compound; case; functional; remark; energy relative to the rutile phase [meV per formula unit]
α-PbO2-type TiO2 with 4 Ta for Ti and 1 Ti vacancy in 16 formula units; lowest arrangement found, stress-free; DFT (LDA); "the same calculation in r2SCAN+rVV10 missed its lab check; the rutile cell can't hold a distortion that may lower it; these methods wrongly put other TiO2 phases below rutile; the α-PbO2-type cell's phonons weren't tested"; -13.3
alpha-PbO2-type polymorph of TiO2 with 4 indium and 4 antimony co-substituted for titanium in every 8 formula units; lowest arrangement found, stress-free; r²SCAN+rVV10; "this method missed its lab check; these methods wrongly put other TiO2 phases below rutile; the α-PbO2-type cell's phonons weren't tested"; -19.2
anatase TiO2 with 2 B for Ti and 1 O vacancy in 8 formula units; lowest arrangement found, stress-free; DFT (LDA); "the same calculation in r2SCAN+rVV10 missed its lab check; the rutile cell is probably only metastable; the anatase cell is probably only metastable; these methods wrongly put other TiO2 phases below rutile"; -58.1
α-PbO2-type TiO2 with 1 Y for Ti and 1 Ta for Ti in 16 formula units; lowest arrangement found, stress-free; HSE06 on r²SCAN+rVV10 geometries; "the same calculation in r2SCAN+rVV10 missed its lab check; the rutile cell can't hold a distortion that may lower it; these methods wrongly put other TiO2 phases below rutile; the α-PbO2-type cell's phonons weren't tested"; -32.9
anatase TiO2 supercell of 12 formula units with 2 Ti replaced by Gd and 1 O vacancy; lowest arrangement found, stress-free; r²SCAN+rVV10; "this method missed its lab check; the rutile cell is partly reconstructed; the rutile cell can't hold a distortion that may lower it; the anatase cell is partly reconstructed; these methods wrongly put other TiO2 phases below rutile"; -64.1
anatase TiO2 with 3 Sc for Ti and 1 interstitial Sc in 12 formula units; lowest arrangement found, stress-free; DFT (LDA); "the same calculation in r2SCAN+rVV10 missed its lab check; the rutile cell can't hold a distortion that may lower it; these methods wrongly put other TiO2 phases below rutile"; -79.2
anatase TiO2:N,H (1 N replacing O, 1 interstitial H, 8-formula-unit cell); lowest arrangement found, stress-free; DFT (LDA); "the same calculation in r2SCAN+rVV10 missed its lab check; these methods wrongly put other TiO2 phases below rutile"; -43.1
indium- and phosphorus-doped TiO2 anatase (1 In and 1 P in place of titanium in 8 formula units); lowest arrangement found, stress-free; HSE06 on r²SCAN+rVV10 geometries; "the same calculation in r2SCAN+rVV10 missed its lab check; these methods wrongly put other TiO2 phases below rutile"; -112.2